DFT results

Within PET-MAD-S 1.6 (machine-learned potential), ordered KCl0.2I0.8 in Immm, #71 is found to have a bulk modulus B0 of 13 GPa.
Within WC, AsTaO4 in Pnc2, #30 is found to have a calculated band gap of 2.92 eV.